DFT results

compound & system & functional & remark & highest occupied eigenvalue with the wurtzite film's set to zero (anion alignment) [eV] & E$_{CBM}$ − E$_{CBM}$(wurtzite film), aligned at the anions [eV] \\
\hline
layered hexagonal (held flat) Al0.75Sc0.25N with Si on 6.25% of the cation sites and compensating vacancies on 2.08% of the cation sites & clamped to the wurtzite phase's (0001) plane at 0% biaxial strain, one quasi-random Al32Sc12Si3N48 cell & HSE06 on r²SCAN+rVV10 geometries & not checked against measurements & 0.58 & -0.37 \\
planar-constrained hexagonal h-ZnO with 8.33% of the cations replaced by Be & +1% biaxial strain relative to the wurtzite phase's (0001) plane, one Zn$_{44}$Be$_{4}$O$_{48}$ SQS cell & HSE06 on r²SCAN+rVV10 geometries & not checked against measurements & 0.16 & 0.37 \\
Ca-Ti co-doped h-BN-like AlN (16.7% Ca, 16.7% Ti of cation sites), constrained to be planar & -3% biaxial strain relative to the wurtzite phase's (0001) plane, one Al$_{32}$Ca$_{8}$Ti$_{8}$N$_{48}$ SQS cell & HSE06 on r²SCAN+rVV10 geometries & not checked against measurements & 0.08 & -0.40 \\
planar-constrained hexagonal h-GaN with 16.7% of the cations replaced by In & -2% biaxial strain relative to the wurtzite phase's (0001) plane, one Ga$_{40}$In$_{8}$N$_{48}$ SQS cell & HSE06 on r²SCAN+rVV10 geometries & not checked against measurements & -0.25 & -0.21 \\
Mg-Zr co-doped h-BN-like AlN (8.33% Mg, 8.33% Zr of cation sites), constrained to be planar & -3% biaxial strain relative to the wurtzite phase's (0001) plane, one Al$_{40}$Mg$_{4}$Zr$_{4}$N$_{48}$ SQS cell & HSE06 on r²SCAN+rVV10 geometries & not checked against measurements & 1.24 & 0.44 \\
layered hexagonal (held flat) Al0.67Sc0.33N with Y on 16.7% of the cation sites & clamped to the wurtzite phase's (0001) plane at +2% biaxial strain, one quasi-random Al24Sc16Y8N48 cell & HSE06 on r²SCAN+rVV10 geometries & not checked against measurements & 0.82 & -0.51 \\